First-principles data

| Formula | Case | Method | Remark | Electron affinity (EA) [eV] |
|---|---|---|---|---|
| CoCl<sub>2</sub> | nanosheet, two layers, parallel, Cl over Co | PBEsol | - | 5.7 |
| Ga2SeS | sheet, two layers, parallel, S over Se | PBE+D3(BJ) | doubtful | 3.7 |